DFT results

| crystal | space group | system | functional | remark | computed band gap [eV] | experiment |
|---|---|---|---|---|---|---|
| MgCd2STe2 | Imm2 | +3% biaxial strain in the (100) plane, other dimensions held | HSE06@PBE | - | 1.3 | - |
| Pb2Cs2Cl3I3 | P-4m2, #115 | 3 GPa | GGA-PBE | - | 1.6 | - |
| Hf3S4Se2 | P-3m1, #164 | - | HSEsol | - | 0.7 | - |
| 1T-hafnium disulfide | - | biaxial ε∥ = -1.5%, (0001) plane | GW (G₀W₀@PBE) | - | 1.7 | unstrained HfS2 (P-3m1): band gap = 1.9 eV |
| NiIBr | - | nanosheet, biaxially strained in plane by +2% | HSEsol | - | 2.4 | - |
| hexagonal La2O3 | P-3m1 | -2% uniaxial strain along [1-100] | r2SCAN+D3(BJ)-ATM | - | 4.2 | unstrained La2O3 (hexagonal, P-3m1): band gap = 5.8 eV |
| Cd3MgTe4 | Cm, #8 | biaxial ε∥ = +1.2%, (010) plane | PBE+D3(BJ) | - | 1.0 | - |
| Ge2Sb2S5 | Cm, #8 | - | GGA-PBEsol | doubtful: the gap is so narrow that the bands may be crossed or inverted | 0.1 | - |
| anti-ThCr2Si2-type BiEr2O2 | - | - | GGA-PBEsol | - | 0.0 | - |
| ZrHf2S6 | P-3m1, #164 | [11-20]–[1-100] shear strain: +1.5% | optB88-vdW | - | 0.9 | - |
| Al3InB4N8 | Pmm2, #25 | - | LDA | - | 0.5 | - |
| Ge2CO6 | C2 | - | PBE0@PBE | - | 6.0 | - |
| rock-salt scandium nitride | - | uniaxial [110] strain of -3.6% | TPSS | - | 0.0 | unstrained ScN (Fm-3m): band gap = 0.9 eV |
| CuZr | Pm-3m | -0.5% uniaxial strain along [110] | LAK | - | 0.0 | - |
| Zr2BiNaO6 | P4mm, #99 | - | HSE06 | - | 4.2 | - |
| tin disulfide | I-42d, #122 | - | GGA-PBE | - | 1.9 | SnS2 (2H): band gap = 2.18 eV |